Simulation summary

According to r2SCAN meta-GGA, an O atom (bonded to 1 In and 2 Zn; to 1 In and 3 Zn without the defect; 3.34 Å from the defect) at interstitial H (charge -1; as a hydroxyl; nearest metals Zn at 2.3 Å, Ga at 2.4 Å, Zn at 2.6 Å, Ga at 2.7 Å and Zn at 2.7 Å) in amorphous InGaZnO4 (remark: not checked against measurements; a learned potential made the glass; the structure isn't a minimum in HSE06; it may ionize in a larger cell; metals trap two of the electrons, and in HSE06 such forms are almost never as stable as charge +1; includes a lasting rearrangement of the glass; without the cell's charged background, about 0.2 eV higher per unit of positive charge; with the core hole its sign may differ) has an initial-state O 1s core-level binding energy shift relative to the O average in the defect-free film of -0.49 eV and an initial-state oxygen 1s core-electron binding energy minus that of the same atom without the defect of -0.03 eV.